Simulation summary

Experimentally, Mg3 P2 (Ia-3) has a band gap of 1.6 eV (approximate value).
Q: What does HSE06 give for trigonal Mg3 P2 in P3̄m1?
A: The computed smallest direct gap is 2.644 eV.

Q: What does PBEsol give for monoclinic Ca1 Hf2 O7 Zr1 in C2 (+1% biaxial strain in the (001) plane) (remark: without LO-TO splitting)?
A: The highest zone-center phonon frequency is 826 cm⁻¹.

Q: What does LDA give for HfPdNiAl in F-43m?
A: The volume is 15 Å³ per atom.

Q: What does r2SCAN give for tetragonal Cs2 F5 Mo1 in P4/mmm (-0.75% biaxial strain in the (001) plane) (remark: not the ground state)?
A: The largest spin moment on one atom is 1.942 μB, the energy relative to the unstrained cell is 0.301 meV/atom and the mean in-plane stress, positive in tension is -0.282 GPa.

Task: estimate the PBEsol result for ScAuTe2 in R-3m.
Answer: shear modulus (Hill average) 9.29 GPa, Young's modulus (Hill average) 25.93 GPa, elastic constant C11 41.20 GPa, elastic constant C12 21.49 GPa, elastic constant C13 43.09 GPa and elastic constant C33 181.3 GPa

Q: What does BEEF-vdW give for triclinic Ga1 Nb1 Ni4 in P1̄?
A: The volume is 13 Å³ per atom.

Q: What does PET-OMat-S (machine-learned potential) give for tetragonal As1 Cu2 Na1 Te4 in I4̄2m (remark: without LO-TO splitting)?
A: The highest zone-center phonon frequency is 192 cm⁻¹.

Task: estimate the r2SCAN result for orthorhombic ordered Ta₁.₅Nb₀.₅Ni in Fmm2.
Answer: density 13.46 g/cm³, mean distance to the nearest neighbour 2.559 Å, lattice constant a 4.846 Å, lattice constant b 8.795 Å, lattice constant c 8.720 Å and mean distance from Ta to its 15 nearest neighbours 2.984 Å

Task: estimate the LDA result for monoclinic Au1 O2 Pd1 in P2/m.
Answer: volume 13 Å³ per atom

Q: What does r2SCAN give for rhombohedral ordered Mg₀.₂₅Hg₀.₇₅S₀.₅Te₀.₅ in R3m (-1% biaxial strain in the (0001) plane)?
A: The lowest optical phonon at the zone centre (negative if imaginary) is 17.09 cm⁻¹.

Task: estimate the PBEsol+D3 result for rhombohedral Li2 Na1 Sb1 in R3m (on the lattice of NaLi2As).
Answer: computed smallest direct gap 0.149 eV

Q: What does PBEsol give for Co2FeSn in P4/mmm?
A: The formation energy is 0.0 eV per atom.

Q: What does PET-MAD-S 1.6 (machine-learned potential) give for Ca3Sb2 in P-3m1 (remark: doubtful: it relaxed to a cell whose proportions differ from the given one's by over 8%)?
A: The volume is 34 Å³ per atom.

Task: estimate the PBEsol result for orthorhombic Hf2 Pt1 Si2 in Immm.
Answer: elastic Debye temperature 377.7 K

Q: What does PET-OMAD-S (machine-learned potential) give for rhombohedral Al1 Bi2 O6 Sc1 in R3?
A: The shear modulus (Hill average) is 56.75 GPa, the Young's modulus (Hill average) is 146.8 GPa, the highest zone-centre vibration of the computed cell is 684.8 cm⁻¹, the energy of mixing from BiAlO3 and BiScO3 in the R3c structure is 6.993 meV/atom, the Poisson's ratio (Hill average) is 0.294 and the longitudinal speed of sound in a polycrystal is 4.942 km/s.

Task: estimate the r2SCAN result for trigonal Be3 Mg5 S6 Se2 in P3m1.
Answer: mean electron effective mass 0.48 electron masses